formula	space group	case	functional	remark	result	observed
ZrSSe	-	isolated sheet, bilayer, 0° twist, S atop Zr	LDA	doubtful	electron affinity 5.65 eV	-
BiSbSeTe2	-	isolated sheet, bilayer, parallel stacking, Te over Te	r2SCAN+rVV10	-	computed smallest direct gap 0.901 eV	-
hexagonal Mn3Fe3Ge2	P-6m2	-	MACE-MPA-0 (machine-learned potential)	-	formation energy -0.09 eV/atom	-
CaBi2	Cmcm	-	r²SCAN	-	computed band gap 0.00 eV	band gap 0 eV (a metal, no gap)
orthorhombic HfTiSiGe	Pmmm	periodic 1/1 multilayer	vdW-DF2	doubtful: it relaxed to a cell whose proportions differ from the given one's by over 8%	density of states within about 0.4 eV of the Fermi level 0.558 states/eV per atom	-
HfSe2	-	isolated sheet, bilayer, parallel stacking, Se over Se	HSE06+D3(BJ)-ATM	-	electron affinity 4.92 eV	-
TaP2	C2/m	-	PET-OMAD-S (machine-learned potential)	-	volume 15.6 Å³/atom	-
trigonal FeNiSeTe	P3m1	periodic 1/1 multilayer	PET-OMat-S (machine-learned potential)	-	bulk modulus 72 GPa	-
monoclinic PtAg2Au2	P2/c	periodic 2/2 multilayer	EAM (force field)	-	shear modulus (Hill average) 35.97 GPa; Young's modulus (Hill average) 99.93 GPa; Poisson's ratio (Hill average) 0.389; longitudinal speed of sound in a polycrystal 3.477 km/s; transverse speed of sound in a polycrystal 1.482 km/s; elastic Debye temperature 196.6 K	-
monoclinic ordered NiGe0.25Si0.75	Pm	-	PBE	-	density of states within about 0.4 eV of the Fermi level 0.304 states/eV per atom	-
orthorhombic La2Pt2SiGe	Imm2	periodic 1/1 multilayer	r²SCAN	-	volume 22.6 Å³/atom	-
trigonal Li2CuAgF4	P-3m1	periodic 2/2 multilayer	PBEsol	-	computed band gap 0.00 eV	-
hexagonal RbNaLi2Se4	P-6m2	periodic 1/1 multilayer	PBE	-	mean electron effective mass 0.58 m_e	-
trigonal ordered In0.5Ga0.5Sb	P3m1	periodic 1/1 multilayer	PBEsol	-	shear modulus (Hill average) 23.76 GPa; Young's modulus (Hill average) 60.80 GPa; highest zone-centre vibration of the computed cell 204.9 cm⁻¹; Poisson's ratio (Hill average) 0.280; Vickers hardness (empirical estimate) 3.587 GPa; longitudinal speed of sound in a polycrystal 3.714 km/s	-
orthorhombic MnFeCoNi	Pmmn	periodic 1/1 multilayer	PBEsol	doubtful: it includes the strain energy of another functional's geometry	formation energy 0.10 eV/atom	-
monoclinic Ga4PAsBiSb	Cm	periodic 1/1 multilayer	PET-OMat-S (machine-learned potential)	-	volume 26.9 Å³/atom	-